DFT results

HSE06 on r²SCAN geometries run on InGaZnO4 (amorphous), In atom (neighbours O at 2.08, 2.10, 2.13, 2.15 and 2.16 Å; nearest metal Zn at 2.94 Å; 4.05 Å from the defect) at interstitial H (charge 0; as H on metal; nearest metals Zn at 1.6 Å, In at 2.0 Å, Zn at 2.5 Å, Zn at 2.7 Å and Ga at 3.0 Å) (remark: a learned potential made the glass; the structure isn't a minimum in HSE06; this form is never the stable one in HSE06) finished: s-like net spin within the atom's PAW radius = -0.001 electrons, α minus β p-electron population in the atom's PAW sphere = 0.000 electrons, d spin density integrated over the atom's PAW sphere = 0.000 electrons
HSE06 on r²SCAN geometries run on amorphous Ga-Zn-O with Ga:Zn = 5:1, O atom (neighbours Ga at 1.87 Å (which has 4 O), Ga at 1.90 Å (3 O), Zn at 2.05 Å (4 O), Zn at 2.23 Å (5 O); 3.41 Å from the defect) at an O vacancy (charge +1; the missing O was bonded to 3 Ga; nearest metals Ga at 2.0 Å, Ga at 2.4 Å, Ga at 2.5 Å, Ga at 3.1 Å and Zn at 3.5 Å) (remark: a learned potential made the glass; this form is never the stable one in HSE06) finished: s-like net spin within the atom's PAW radius = 0.010 electrons, α minus β p-electron population in the atom's PAW sphere = 0.051 electrons
DFT (r2SCAN) run on amorphous In-Ga-Zn-O (In:Ga:Zn = 2:1:1), O atom (neighbours Zn at 2.07 Å (which has 4 O), In at 2.16 Å (4 O), In at 2.21 Å (6 O), In at 2.24 Å (6 O); 3.97 Å from the defect) at an O vacancy holding one H (charge 0; as H on metal; the missing O was bonded to 3 In and 1 Zn; nearest metals In at 1.8 Å, Zn at 2.1 Å, In at 2.2 Å, In at 2.4 Å and Ga at 3.3 Å) (remark: a learned potential made the glass; it may ionize in a larger cell; this form is never the stable one in HSE06) finished: s-like net spin within the atom's PAW radius = 0.003 electrons, α minus β p-electron population in the atom's PAW sphere = 0.034 electrons
LAK on r²SCAN geometries run on amorphous In-Ga-Zn oxide (In:Ga:Zn = 1:1:2), Zn atom (neighbours O at 1.95, 1.98, 2.04 and 2.10 Å; nearest metal Zn at 2.85 Å; 3.1 Å from the defect) at an O vacancy holding one H (charge 0; as H on metal; the missing O was bonded to 1 In and 2 Zn; nearest metals In at 1.6 Å, Zn at 2.2 Å, Zn at 2.4 Å, Zn at 3.1 Å and Ga at 3.4 Å) (remark: a learned potential made the glass; it may ionize in a larger cell; this form is never the stable one in HSE06) finished: s-like net spin within the atom's PAW radius = 0.001 electrons, α minus β p-electron population in the atom's PAW sphere = 0.000 electrons, d spin density integrated over the atom's PAW sphere = 0.000 electrons